DFT results

## (10-10)-oriented MgZn2-type BaMg2 surface, 5.7 Å film
DFT (PBEsol) results
work function: 2.50 eV

## Ge2SnCl7F (space group Cm)
HSE06 hybrid DFT results
remark: doubtful: it includes the strain energy of another functional's geometry
formation energy from the elements: -1.01 eV atom⁻¹